Simulation summary

r2SCAN run on příbramite (CuSbSe₂), biaxially strained by -1.5% in the (001) plane finished: maximum first-shell Cu–neighbour separation r_max = 2.413 Å, strain component in the direction normal to (001) = 1.420 %
PET-OMat-S (machine-learned potential) run on trigonal MnMgTe₂ (P3̄m1) (remark: not the ground state) finished: frequency of the lowest Γ-point optical mode (negative values denote imaginary frequencies) = 87.25 cm-1